* ZrTaNiSi3 (Amm2): PBEsol formation energy -0.55 eV per atom
* LiMgGaO3 (Imm2): LDA (remark: doubtful: it includes the strain energy of another functional's geometry) formation energy -2.52 eV per atom
* MgZn3Te2SSe (Amm2): LDA formation energy -0.68 eV per atom
* ordered Hg0.25Zn0.75S (P-43m): PBEsol formation energy -0.66 eV per atom
* PtN2O2 (R-3m): LAK (remark: doubtful: it includes the strain energy of another functional's geometry) formation energy -0.40 eV per atom
* LaIr2B2C (I4/mmm): MS-PBEl formation energy -0.55 eV per atom
* Hf2TiRu3Fe3Sn3 (Imm2): optB86b-vdW (remark: doubtful: it includes the strain energy of another functional's geometry) formation energy -0.45 eV per atom
* W2ReS5Te (Cm): LAK (remark: doubtful: it includes the strain energy of another functional's geometry) formation energy -0.53 eV per atom
* In3Ga3As4P2 (P3m1): LDA (remark: doubtful: it includes the strain energy of another functional's geometry) formation energy -0.24 eV per atom
* In2Al3Sb5 (R-3m): LDA (remark: doubtful: it includes the strain energy of another functional's geometry) formation energy 0.01 eV per atom
* Zr3Cu2 (I4/mmm): SevenNet-l3i5 (machine-learned potential) formation energy -0.12 eV per atom
* CaLaPt4 (Immm): optB88-vdW (remark: doubtful: it includes the strain energy of another functional's geometry) formation energy -0.97 eV per atom